Crystal	System	Theory	Remark	Result
Zn2SnO4 (P4122) doped to 1.5×10²¹ cm⁻³ with Ta on the Sn sublattice (12.5% of sites)	periodically doped with neutral impurities, r2SCAN cell parameters from before doping, excluding SOC	DFT (r2SCAN)	the same calculation in HSE06 missed its lab check	rise of the absorption edge (undoped host with as many electrons in rigid bands) 1.375 eV; optical effective mass (undoped host with as many electrons in rigid bands) 0.471 m_e; unscreened plasma energy (undoped host with as many electrons in rigid bands) 2.13 eV
ZnO (P63mc) with As on 2.78% of the Zn sites (1.2×10²¹ cm⁻³)	periodic array of neutral dopants, at the undoped r2SCAN lattice, site symmetry m, no spin-orbit coupling	HSE06 on r2SCAN geometries	this method missed its lab check; another form is close in energy, and other methods may prefer it	rise of the absorption edge (undoped host with as many electrons in rigid bands) 1.320 eV; optical effective mass (undoped host with as many electrons in rigid bands) 0.447 m_e; unscreened plasma energy (undoped host with as many electrons in rigid bands) 1.90 eV
B-substituted InGaZnO4 (R3m, 25% of the Zn sublattice, 3.1×10²¹ cm⁻³)	layered Ga/Zn ordering, periodically repeated neutral impurities of Cs symmetry, r2SCAN lattice of the pure host crystal, spin-orbit coupling not included	LAK on r2SCAN geometries	the same calculation in HSE06 missed its lab check; the host is distorted throughout the cell; another form is close in energy, and other methods may prefer it	rise of the absorption edge (undoped host with as many electrons in rigid bands) 1.960 eV; optical effective mass (undoped host with as many electrons in rigid bands) 0.646 m_e; unscreened plasma energy (undoped host with as many electrons in rigid bands) 2.56 eV
CdTe (F-43m) with As on 1.56% of the Te sites (2.3×10²⁰ cm⁻³)	periodic array of neutral dopants, at the undoped r2SCAN+rVV10 lattice, no spin-orbit coupling	LAK on r2SCAN geometries	the same calculation in HSE06 missed its lab check	rise of the absorption edge 0.113 eV; optical effective mass of the holes 0.650 m_e; unscreened plasma energy 0.692 eV
Li-substituted ZnSe (F-43m, 1.56% Li occupancy on the Zn site, 3.4×10²⁰ cm⁻³)	periodically doped with neutral impurities, r2SCAN cell parameters from before doping, excluding SOC	DFT (r2SCAN)	the same calculation in HSE06 missed its lab check	rise of the absorption edge (undoped host with as many holes in rigid bands) 0.186 eV; optical effective mass (undoped host with as many holes in rigid bands) 0.680 m_e; unscreened plasma energy (undoped host with as many holes in rigid bands) 0.835 eV
GaAlAs2 (space group P-4m2) with 12.5% of the Al atoms replaced by Mg (1.4×10²¹ cm⁻³)	atomically ordered alloy, neutral dopants on a regular lattice, r2SCAN cell of the dopant-free crystal, SOC off	DFT (r2SCAN)	the same calculation in HSE06 missed its lab check	rise of the absorption edge (undoped host with as many holes in rigid bands) 0.392 eV; optical effective mass (undoped host with as many holes in rigid bands) 0.510 m_e; unscreened plasma energy (undoped host with as many holes in rigid bands) 1.92 eV
Sn-doped GaAs (F-43m, 6.25% of As sites substituted, 1.4×10²¹ cm⁻³)	periodically doped with neutral impurities, r2SCAN cell parameters from before doping, excluding SOC	HSE06 on r2SCAN geometries	this method missed its lab check	rise of the absorption edge (undoped host with as many holes in rigid bands) 0.652 eV; optical effective mass (undoped host with as many holes in rigid bands) 0.428 m_e; unscreened plasma energy (undoped host with as many holes in rigid bands) 2.10 eV
Br-substituted ZnSe (F-43m, 3.12% Br occupancy on the Se site, 6.9×10²⁰ cm⁻³)	periodically doped with neutral impurities, r2SCAN cell parameters from before doping, excluding SOC	LAK on r2SCAN geometries	the same calculation in HSE06 missed its lab check; the sampled k-points may miss some valleys	rise of the absorption edge (undoped host with as many electrons in jellium) 1.192 eV; optical effective mass (undoped host with as many electrons in jellium) 0.400 m_e; unscreened plasma energy (undoped host with as many electrons in jellium) 1.54 eV
Ge (Fd-3m) with Mg on 0.781% of the Ge sites (3.4×10²⁰ cm⁻³)	periodic array of neutral dopants, at the undoped r2SCAN lattice, no spin-orbit coupling, conduction band edge taken at L	LAK on r2SCAN geometries	the same calculation in HSE06 missed its lab check	rise of the absorption edge (undoped host with as many holes in rigid bands) 0.589 eV; optical effective mass (undoped host with as many holes in rigid bands) 0.296 m_e; unscreened plasma energy (undoped host with as many holes in rigid bands) 1.78 eV